Computed values

crystal; space group; case; functional; remark; result
Cr₃Fe₃GeAs₂; P6̄2m, No. 189; (101̄0) facet, 10.2 Å slab; PBEsol+DMFT; -; "largest lasting moment of a d shell in the paramagnet 3.733 μB; largest instantaneous moment of a d shell 3.926 μB"
intermetallic Au₂Zn₂In; P4/mbm, No. 127; (100) facet, 3.9 Å slab; SG4; -; density of states within about 0.2 eV of the Fermi level 0.351 states/eV per atom
BaPbF₆ (barium lead fluoride); R3̄, No. 148; -; HSE06; -; calculated smallest direct gap 5.686 eV
CaAgZn4; F-43m; Sr substituting for Ca, 1 in 4; r2SCAN; -; "lattice constant a 7.475 Å; mean distance from the doped site to its 16 nearest neighbours 3.220 Å; change in volume per atom 2.220 %"
L12 ScIr3; Pm-3m; Hf substituting for Sc, 1 in 8; SOGGA11; -; density of states within about 0.4 eV of the Fermi level 0.897 states/eV per atom
Bi₃AsSe₂; C2/c, No. 15; neutral missing Bi atom (V_Bi) (site 2 of 2), 36 atoms/cell; r2SCAN; doubtful: the cells may differ in a second way, such as a distortion that only some of them made, so their differences needn't come from the stated change; density of states within about 0.4 eV of the Fermi level 0.359 states/eV per atom
HfTi₅Nb₂N₈ (hafnium titanium niobium nitride); I4/mmm, No. 139; neutral missing N atom (V_N) (next to 1 Hf, 2 Nb and 3 Ti), 32-atom cell, μ_i = μ_i(pure element); r²SCAN+SOC; -; formation energy 2.50 eV
HfTa₂SnSe₈ (hafnium tantalum tin selenide); P2/m, No. 10; 2D sheet, layer count 2; HSE06+D3(BJ); -; calculated band gap 0.00 eV